{"formula": "monoclinic CuMg2AlTe4", "sg": "Pc, monoclinic", "xc": "r²SCAN+rVV10", "volume [Å³/atom]": 30.1}